bare Ru(0001), surface Ru atom (bonded to 9 Ru, and to C and Ru of the adsorbate; level with the adsorbate-free surface's top heavy atom) beside intact adsorbed (benzene)(1,3-cyclohexadiene)ruthenium, coverage 0.99 per nm² by r²SCAN ΔSCF on r²SCAN+rVV10 geometries (remark: its lab check passed, but had no case like this; partly dissociated, with a bond stretched by over 18%; at best metastable, as a reacted form is lower) => BE(Ru 3d5/2) relative to the Fermi edge with single-line experimental calibration 279.73 eV, binding energy offset of the ruthenium 3d5/2 photoemission peak from the substrate's own peak -0.27 eV, Ru 3d5/2 BE shift from the substrate line (initial-state part only) -0.26 eV, final-state (screening) contribution to the Ru 3d5/2 binding energy shift from the substrate line -0.01 eV